DFT results

BEEF-vdW on rescaled rev-vdW-DF2 geometries predicts that a substitutional Ta impurity at a lattice site 2.4 Å beneath the (111) surface of Al (remark: the same calculation in rev-vdW-DF2 missed its lab check on pure metals) has a ΔE_sub (Ta from Ta(s), Al to Al(s)) of -0.53 eV and a segregation energy ΔE_seg referenced to a like site 4.7 Å beneath the surface (negative values favour this site) of 0.33 eV.

r²SCAN+rVV10 on rescaled rev-vdW-DF2 geometries predicts that the B_Ni defect 0.3 Å beneath the Ni/Si-terminated (111) surface of NiSi (b < a < c setting) (remark: the same calculation in rev-vdW-DF2 missed its lab check on pure metals) has a reaction energy for substituting B for Ni, consuming BH3(g) and releasing 3/2 H2(g) and ferromagnetic Ni(s) of 1.10 eV and a segregation energy ΔE_seg referenced to a like site 4.0 Å beneath the surface (negative values favour this site) of -0.54 eV.

BEEF-vdW on rescaled rev-vdW-DF2 geometries predicts that a single Pt_Al defect 5.3 Å beneath the Al-terminated Al3Ta(110) surface (remark: the same calculation in rev-vdW-DF2 missed its lab check on pure metals) has a ΔE_sub (Pt from Pt(s), Al to Al(s)) of -0.66 eV.

RPBE on rescaled rev-vdW-DF2 geometries gives a single Mo_Si defect 0.4 Å beneath the Si-terminated ZrSi2(021) surface (axes c < a < b, Mo relaxes off the site) (remark: the same calculation in rev-vdW-DF2 missed its lab check on pure metals; a host atom moved far off its site) a ΔE_sub (Mo from Mo(s), Si to Si(s)) of 1.44 eV and a segregation energy ΔE_seg referenced to a like site 5.3 Å beneath the surface (negative values favour this site) of -1.03 eV.

r²SCAN+rVV10 on rescaled rev-vdW-DF2 geometries gives one gallium atom incorporated on the silicon sublattice in the outermost plane of the silicon-terminated (110) face of Mo3Si (remark: the same calculation in rev-vdW-DF2 missed its lab check on pure metals) a Ga-on-Si defect formation energy E_f (chemical potentials: gas-phase GaH3 − 3/2 H2 for Ga, elemental solid for Si) of -1.12 eV and a segregation energy ΔE_seg referenced to a like site 3.2 Å beneath the surface (negative values favour this site) of -0.07 eV.

BEEF-vdW on rescaled rev-vdW-DF2 geometries predicts that the Al3Sc(111) slab with one B atom substituted at the Sc site 0.2 Å below its Al/Sc-terminated surface (B moves off-site on relaxation) (remark: the same calculation in rev-vdW-DF2 missed its lab check on pure metals; metastable, as a structure with a displaced host atom lies lower) has a B-on-Sc defect formation energy E_f (chemical potentials: gas-phase BH3 − 3/2 H2 for B, elemental solid for Sc) of 2.34 eV and a segregation energy ΔE_seg referenced to a like site 4.9 Å beneath the surface (negative values favour this site) of -0.66 eV.

RPBE on rescaled rev-vdW-DF2 geometries gives the F_Al defect 4.1 Å beneath the Al/Co-terminated (110) surface of CoAl (F moves off-site on relaxation) (remark: the same calculation in rev-vdW-DF2 missed its lab check on pure metals) a substitution energy of F for Al (F referenced to gas-phase HF minus ½ H2, Al to solid Al) of 5.52 eV.

rev-vdW-DF2 gives Cu in place of one Mo atom 4.6 Å below the Si-terminated hexagonal MoSi2(10-11) surface (remark: this method missed its lab check on pure metals) a ΔE_sub (Cu from Cu(s), Mo to Mo(s)) of 2.73 eV.

BEEF-vdW on rescaled rev-vdW-DF2 geometries gives the Si-terminated C54-TiSi2(111) surface with one Si atom at 4.4 Å depth replaced by S (axes chosen so that a < b < c) (remark: the same calculation in rev-vdW-DF2 missed its lab check on pure metals; the clean surface is partly reconstructed) an energy to replace one silicon atom with sulfur, using gaseous H2S minus H2 as the source and solid silicon as the sink of 0.26 eV.

rev-vdW-DF2 gives Ni substituting for one Si atom at a depth of 4.2 Å in Si-terminated RhSi(011) (MnP structure) (b < a < c setting) (remark: this method missed its lab check on pure metals) a substitutional formation energy referenced to ferromagnetic solid Ni and to solid Si of 2.67 eV.

rev-vdW-DF2 gives a substitutional Hf impurity at a lattice site 3.7 Å beneath the (100) surface of Rh (remark: this method missed its lab check on pure metals) a ΔE_sub (Hf from Hf(s), Rh to Rh(s)) of -2.29 eV.

RPBE on rescaled rev-vdW-DF2 geometries predicts that a substitutional Si impurity at a lattice site 2.2 Å beneath the (111) surface of Ir (remark: the same calculation in rev-vdW-DF2 missed its lab check on pure metals) has a ΔE_sub (Si from Si(s), Ir to Ir(s)) of -0.70 eV and a segregation energy ΔE_seg referenced to a like site 4.4 Å beneath the surface (negative values favour this site) of -0.45 eV.

RPBE on rescaled rev-vdW-DF2 geometries gives C substituting for one Al atom at a depth of 2.7 Å in Al-terminated γ-TiAl(110) (carbon sits off-site in the relaxed structure, indices in the four-atom cell basis) (remark: the same calculation in rev-vdW-DF2 missed its lab check on pure metals; metastable, as a structure with a displaced host atom lies over 1 eV lower) a substitution energy E_subst with CH4 gas minus 2 H2 as the C source and solid Al as the Al sink of 3.22 eV and a segregation energy ΔE_seg referenced to a like site 5.5 Å beneath the surface (negative values favour this site) of -0.16 eV.

RPBE on rescaled rev-vdW-DF2 geometries predicts that Pt in place of one Ir atom 2.3 Å below the Al/Ir-terminated IrAl(110) surface (remark: the same calculation in rev-vdW-DF2 missed its lab check on pure metals) has a ΔE_sub (Pt from Pt(s), Ir to Ir(s)) of -0.13 eV and a segregation energy ΔE_seg referenced to a like site 4.4 Å beneath the surface (negative values favour this site) of -0.32 eV.

rev-vdW-DF2 gives Ge in place of one Ni atom in the top plane of the ferromagnetic Ni(100) surface (remark: this method missed its lab check on pure metals) a formation energy of substitutional Ge on the Ni site, referenced to solid Ge and ferromagnetic solid Ni of -1.67 eV and a segregation energy ΔE_seg referenced to a like site 5.2 Å beneath the surface (negative values favour this site) of -0.78 eV.

RPBE on rescaled rev-vdW-DF2 geometries predicts that Hf substituting for one W atom at a depth of 3.1 Å in Si-terminated tetragonal WSi2(112) (remark: the same calculation in rev-vdW-DF2 missed its lab check on pure metals) has a ΔE_sub (Hf from Hf(s), W to W(s)) of 0.14 eV and a segregation energy ΔE_seg referenced to a like site 5.1 Å beneath the surface (negative values favour this site) of -0.26 eV.

r²SCAN+rVV10 on rescaled rev-vdW-DF2 geometries predicts that a substitutional Zn impurity at a lattice site 2.1 Å beneath the (110) surface of Mo (remark: the same calculation in rev-vdW-DF2 missed its lab check on pure metals) has a ΔE_sub (Zn from Zn(s), Mo to Mo(s)) of 0.64 eV and a segregation energy ΔE_seg referenced to a like site 4.4 Å beneath the surface (negative values favour this site) of 0.13 eV.

rev-vdW-DF2 predicts that a single In-for-Co substitution 0.7 Å under the terminating Si plane of CoSi2(111) (In moves off-site on relaxation) (remark: this method missed its lab check on pure metals; the thin clean slab is slightly more stable with its upper planes slid) has a reaction energy for substituting In for Co, consuming InH3(g) and releasing 3/2 H2(g) and ferromagnetic Co(s) of -0.80 eV.

RPBE on rescaled rev-vdW-DF2 geometries predicts that the W_Co defect 0.1 Å beneath the Co/Si-terminated (100) surface of CoSi (remark: the same calculation in rev-vdW-DF2 missed its lab check on pure metals; the clean slab may be magnetic) has a formation energy of substitutional W on the Co site, referenced to solid W and ferromagnetic solid Co of 2.06 eV.

r²SCAN+rVV10 on rescaled rev-vdW-DF2 geometries predicts that a single Pt-for-Ir substitution 0.6 Å under the terminating Si plane of IrSi(011) (b < a < c setting) (remark: the same calculation in rev-vdW-DF2 missed its lab check on pure metals) has a ΔE_sub (Pt from Pt(s), Ir to Ir(s)) of -0.42 eV and a segregation energy ΔE_seg referenced to a like site 3.5 Å beneath the surface (negative values favour this site) of -0.14 eV.

r²SCAN+rVV10 on rescaled rev-vdW-DF2 geometries gives Sb in place of one Al atom 2.8 Å below the Al-terminated RuAl(100) surface (remark: the same calculation in rev-vdW-DF2 missed its lab check on pure metals) a Sb-on-Al defect formation energy E_f (chemical potentials: gas-phase SbH3 − 3/2 H2 for Sb, elemental solid for Al) of -0.13 eV and a segregation energy ΔE_seg referenced to a like site 5.8 Å beneath the surface (negative values favour this site) of 0.26 eV.

RPBE on r²SCAN geometries predicts that Be at an Ta site in a-TaN (average over sites) (remark: not checked against measurements; a learned potential made the glass) has an E_sub (vs. bulk Be and bulk Ta) of 0.47 eV.

rev-vdW-DF2 gives a substitutional Br impurity at a lattice site 4.2 Å beneath the (0001) surface of Ru (remark: this method missed its lab check on pure metals) a substitution energy of Br for Ru (Br referenced to gas-phase HBr minus ½ H2, Ru to solid Ru) of 4.13 eV.

PBEsol on r²SCAN geometries predicts that W at an Ta site in a-TaC (average over sites) (remark: not checked against measurements; a learned potential made the glass) has an E_sub (vs. bulk W and bulk Ta) of 1.06 eV.

RPBE on rescaled rev-vdW-DF2 geometries gives a single C-for-Si substitution in the surface plane of TiSi(210) with mixed Si/Ti termination (axes b < c < a) (remark: the same calculation in rev-vdW-DF2 missed its lab check on pure metals) a substitution energy E_subst with CH4 gas minus 2 H2 as the C source and solid Si as the Si sink of 2.85 eV and a segregation energy ΔE_seg referenced to a like site 5.0 Å beneath the surface (negative values favour this site) of -0.49 eV.

r²SCAN+rVV10 on rescaled rev-vdW-DF2 geometries predicts that Cu occupying a single Ru vacancy in CsCl-type RuSi, 0.2 Å below the mixed Ru–Si termination of the (110) surface (remark: the same calculation in rev-vdW-DF2 missed its lab check on pure metals) has a ΔE_sub (Cu from Cu(s), Ru to Ru(s)) of 1.16 eV and a segregation energy ΔE_seg referenced to a like site 4.2 Å beneath the surface (negative values favour this site) of -1.33 eV.

r²SCAN predicts that Pd at an Ta site in a-Ta50Si20N30 (average over sites) (remark: not checked against measurements; a learned potential made the glass) has an E_sub (vs. bulk Pd and bulk Ta) of 1.09 eV.

rev-vdW-DF2 predicts that a single Ga-for-Ti substitution 4.0 Å under the terminating Al plane of Al3Ti(110) (remark: this method missed its lab check on pure metals) has a Ga-on-Ti defect formation energy E_f (chemical potentials: gas-phase GaH3 − 3/2 H2 for Ga, elemental solid for Ti) of 0.26 eV.

r²SCAN+rVV10 on rescaled rev-vdW-DF2 geometries predicts that Ru_Ni in δ-Ni2Si(100) (Ni-terminated, 4.4 Å below the surface) (b < a < c setting) (remark: the same calculation in rev-vdW-DF2 missed its lab check on pure metals; the clean slab may be magnetic) has a formation energy of substitutional Ru on the Ni site, referenced to solid Ru and ferromagnetic solid Ni of 0.27 eV.

rev-vdW-DF2 gives a single Ru_Si defect 4.2 Å beneath the Si-terminated TaSi2(10-12) surface (remark: this method missed its lab check on pure metals) a ΔE_sub (Ru from Ru(s), Si to Si(s)) of 1.66 eV.

BEEF-vdW on rescaled rev-vdW-DF2 geometries predicts that Br in place of one Si atom 3.1 Å below the Si-terminated PtSi(011) surface (axes b < a < c) (remark: the same calculation in rev-vdW-DF2 missed its lab check on pure metals) has a substitution energy of Br for Si (Br referenced to gas-phase HBr minus ½ H2, Si to solid Si) of 3.35 eV and a segregation energy ΔE_seg referenced to a like site 5.1 Å beneath the surface (negative values favour this site) of 0.16 eV.

RPBE on r²SCAN geometries predicts that Ag at an Zr site in a-Cu50Zr50 (average over sites) (remark: not checked against measurements; a learned potential made the glass; only 1 site gave a value) has an E_sub (vs. bulk Ag and bulk Zr) of 0.37 eV.